Simulation summary

1. InAsS₃ (Cmc2₁, #36), conduction-band electrons: HSE06 + spin-orbit coupling (PF/τ)_max (300 K) 6.1 ×10¹⁰ W/(m K² s), (PF/τ)_max (600 K) 21 ×10¹⁰ W/(m K² s), (PF/τ)_max (900 K) 43 ×10¹⁰ W/(m K² s)
2. Ru₃Al₂Si₃ (P1̄, #2), conduction-band electrons: r2SCAN + spin-orbit coupling (remark: The undoped crystal's own electrons and holes change the coefficient by 10 μV/K or more up to 10¹⁸ per cm³ at 300 K, up to 10²⁰ at 600 K and up to 10²⁰ at 900 K, and the second set's often at heavier doping and lower temperature too. Those values, of which some even have their sign reversed, hang on the gap, and on giving electrons and holes the same relaxation time. HSE06 gives these bands a gap of 0.60 eV) (PF/τ)_max (300 K, abs(S) ≥ 100 μV/K) 9.4 ×10¹⁰ W/(m K² s)
3. CuZnCr₄S₈ (F4̄3m, #216), at 300 K: r2SCAN cutoff frequency for 50% of the phonon heat transport in 100 nm grains 79 cm^-1, cutoff frequency for 90% of the phonon heat transport in 100 nm grains 173 cm^-1
4. Li₂TaNbO₆ (P4mm, #99), p-type carriers: r2SCAN + spin-orbit coupling 900 K Seebeck coefficient when doped to 1e+18 carriers per cubic centimeter 819 μV K⁻¹, 900 K Seebeck coefficient when doped to 1e+19 carriers per cubic centimeter 621 μV K⁻¹, 900 K Seebeck coefficient when doped to 1e+20 carriers per cubic centimeter 423 μV K⁻¹, 900 K Seebeck coefficient when doped to 1e+21 carriers per cubic centimeter 225 μV K⁻¹